crystal, symmetry, case, theory, mean density of states in a window of roughly ±0.2 eV centred on EF [states/eV per atom]
ordered ZrSe₀.₇₅Te₁.₂₅, Pm, "nanosheet, 1-layer", DFT-LDA, 0.238
ScZrRuAg, P4mm, "(110) surface, 6.7 Å film", HSEsol+SOC, 0.550
MoRh, P4/mmm, "(110) face, 7.7 Å slab", GGA-PBEsol, 1.093
Hf₂Pt₃Pd, -, "(110) slab, ~7 Å thick", GGA-PBEsol, 0.476